Computed values

| Formula | Symmetry | System | Method | Remark | Ionisation energy [eV] |
|---|---|---|---|---|---|
| Cl3HMn | - | In_Mn defect in a sheet, 1/6 substitution | HSE06 | not the ground state; doubtful | 5.92 |
| Na2TiO3 (sodium titanium oxide) | - | thin film exposing the (001) face, ~8 Å thick, outermost Na replaced by Li | PBEsol | - | 6.23 |
| H3OBr | R3m | sheet, 3 layers | r2SCAN+rVV10 | doubtful | 7.91 |
| Ni4ZnO5 | - | (001) film, about 7 Å thick ({110} on the underlying cubic axes), with Fe for the outermost Ni | HSE06 | - | 4.99 |
| Cu2S2SeSi (010) | Imm2 | 22.0 Å thick film | PBEsol | - | 4.58 |
| AlAs2In4Sb3 (100) | Imm2 | 4.4 Å thick film | PBEsol | - | 4.81 |
| O8Pb2TeU (001) | P2_1/c | 7.9 Å thick film | r2SCAN+rVV10 | - | 6.16 |
| CaMgP2Se6 | R3 | 2D slab, N = 2 layers | HSE06+D3 | - | 6.87 |